a tunnelling model on r²SCAN (our DFT code, unrelaxed) gives B for Si in plane 3 (site 1, with 4 Si as neighbours) at a contact of amorphous Ti0.50Si0.50 on Si, sample 27 a base-10 logarithm of the contact resistivity in Ω·cm² of -9.11.
a tunnelling model on r²SCAN (VASP, relaxed) gives indium replacing silicon at site 2 (surrounded by 5 Ti and 2 Si) in atomic plane 1 of sample 9 of an amorphous Ti$_{0.50}$Si$_{0.50}$ contact on silicon a base-10 logarithm of the contact resistivity in Ω·cm² of -8.77.
a tunnelling model on HSE06 + SOC gives the in-film As-on-Si substitution with 4 Ti and 3 Si neighbours at the a-Ti$_{0.50}$Si$_{0.50}$-on-Si contact (site 11, wide sample 5) a base-10 logarithm of the contact resistivity in Ω·cm² of -8.96.